K2SnGeO4 (No. 5) by LDA → mean electron mass 1.35 m_e
WMoS2Se2 (No. 8), +2.4% uniaxial deformation along [001] by mBJ → mean electron mass 0.75 m_e
1T-HfSe2 (P-3m1) by r2SCAN+D3(BJ) → mean electron mass 0.49 m_e
Sr2HfTiO6 (No. 123) by optB88-vdW (remark: doubtful) → mean electron mass 0.67 m_e